Computed values

* interstitial H near the interface of Al2O3 on cation-terminated In0.5Ga0.5As(001), 0.6 Å into the amorphous Al2O3 from interface 1, the upper cation-terminated (001) face of In0.5Ga0.5As against Al2O3, bonded to 1 O at charge +1, bonded to 1 O at charge -1: DFT-HSE06 (remark: one site in one model; one charge is only metastable; the H stays a proton, with its electrons on the stack's own atoms; not converged with the cell's size; this method missed its lab check; includes rebonding) vertical level above valence band of In0.5Ga0.5As (charge 0 to +1) 0.95 eV, relaxation energy after the vertical transition (charge 0 to +1) 0.77 eV, mass-weighted displacement ΔQ between the charge states (+1/0) 13.6 amu^½ Å
* As-for-Ga substitution near the interface of pseudomorphic In0.5Ga0.5As on InP(001), 5.2 Å deep in In0.5Ga0.5As, measured from interface 1, 4-fold coordinated by As: DFT-HSE06 (remark: one site in one model; this method missed its lab check) vertical level above valence band of In0.5Ga0.5As (charge +1 to 0) 0.61 eV, relaxation energy after the vertical transition (charge +1 to 0) 0.13 eV, vertical level above valence band of In0.5Ga0.5As (charge 0 to +1) 0.35 eV, relaxation energy after the vertical transition (charge 0 to +1) 0.12 eV, mass-weighted displacement ΔQ between the charge states (+1/0) 1.9 amu^½ Å
* As vacancy near the pseudomorphic In0.5Al0.5As/In0.5Ga0.5As(001) interface, 0.7 Å into the In0.5Ga0.5As from interface 1, at a site bonded to 1 Al + 1 Ga + 2 In: DFT-HSE06 (remark: one site in one model; one charge is only metastable; this method missed its lab check; includes rebonding) vertical level above valence band of In0.5Ga0.5As (charge +2 to +1) 0.13 eV, relaxation energy after the vertical transition (charge +2 to +1) 0.72 eV, mass-weighted displacement ΔQ between the charge states (+2/+1) 8.3 amu^½ Å